DFT results

crystal & symmetry & case & functional & remark & result \\
\hline
monoclinic Tl₂Cu₂HfSe₄ & No. 12 & neutral Tl vacancy (V_Tl), 27-atom supercell, referenced to the pure elements & r²SCAN & - & energy of formation 0.6 eV \\
RhCo2NiAg2 & P1 & - & HSE12s & - & net magnetization 1.1 Bohr magnetons per atom \\
hexagonal ordered GaSe₀.₂₅S₀.₇₅ & No. 187 & Al substitutional on Ga (Al_Ga) (site 3 of 4), 1 out of 32 & HSE06+D3(BJ) & - & calculated maximum gap around the Fermi energy 2.206 eV; calculated HOMO-LUMO gap 2.206 eV \\
Sr2YSbO6 & R-3 & (11-20) surface, 8.8 Å film & GGA-PBEsol & - & surface energy per unit area 1.2 J/m2 \\
trigonal BaMnWO₆(112̄0) surface & No. 149 & 10.2 Å thin film & LDA+U & - & electron affinity 4.8 eV \\
HfZrTiSiO8 & I-4 & - & GGA-PBEsol & - & V/N 10 Å^3/atom \\
monoclinic YCuSTe & No. 14 & - & GGA-PBEsol & - & V/N 21 Å^3/atom \\
orthorhombic IrAl₃(001) surface & No. 63 & 4.2 Å thin film & PET-OMAD-S (machine-learned potential) & - & surface energy per unit area 1.9 J/m2 \\
trigonal ordered Hf₀.₇₅Ti₀.₂₅Se₂ & No. 164 & neutral Hf vacancy (V_Hf) (site 2 of 2), 36-atom supercell, referenced to the pure elements & r²SCAN+D3(BJ)+SOC & doubtful: it includes the strain energy of another functional's geometry & energy of formation 8.1 eV \\
LaRuGe & P4/nmm & (100) surface, 8.6 Å film & r²SCAN & - & surface energy per unit area 1.2 J/m2 \\
SrMg2H6 & P-31m & Ca substituting for Mg, 1 in 6 & HSE & - & cell length a 5.275 Å; cell parameter along the c axis 5.117 Å; average distance from the impurity site to the 6 nearest atoms 2.190 Å; volumetric strain based on volume per atom 5.333 % \\
tetragonal CsBaTeF & No. 129 & - & GGA-PBEsol & - & ΔE_f -2.1 eV per atom \\
hexagonal V₂WB₆ & No. 191 & - & PBEsol+DMFT & - & maximum long-time d-shell magnetic moment in the paramagnetic phase 0.225 Bohr magnetons; maximum equal-time d-shell moment 1.794 Bohr magnetons \\
monoclinic Sr₂ScZrO₆(010) surface & No. 14 & 5.8 Å thin film & GGA-PBEsol & - & WF 5.6 eV \\
ThCu2P2 & P-3m1 & (11-20) surface, 5.9 Å film & HSE & - & calculated E_g^dir 0.805 eV \\
rhombohedral Pt₃NiO₈ & No. 166 & - & rVV10 & - & Hill shear modulus 42.56 GPa; VRH Young's modulus 108.9 GPa; stiffness matrix element C11 314.5 GPa; stiffness matrix element C12 87.71 GPa; stiffness matrix element C13 31.67 GPa \\